Simulation summary

formula  space group  method  total magnetic moment per atom [μ_B/atom]
cesium cadmium arsenide CsCdAs  P4/nmm  GGA-PBE  0.0
potassium copper titanium iodide KCuTiI6  R3  r²SCAN+rVV10  0.0